Calculated properties

We ran PBEsol on r2SCAN+rVV10 geometries on a substrate-free HfO2 film with a thickness of 5 cation layers, cut parallel to the (010) plane of the polar Pca21 crystal (polar axis c, bare) (remark: not checked against measurements) and found that its ΔE_bulk of the parent phase relative to the m-phase (P21/c) is 60.0 meV per cation.
When a free-standing (011) film of 8 cation layers cut from polar orthorhombic (Pca21) ZrO2 (polar axis c, with 2 × (F⁻ added on the positive face and O replaced by F on the negative face) per 38 Å² cell) is calculated with r2SCAN on r2SCAN+rVV10 geometries (remark: not checked against measurements), the ΔE_bulk of the parent phase relative to the m-phase (P21/c) is 50.0 meV per cation.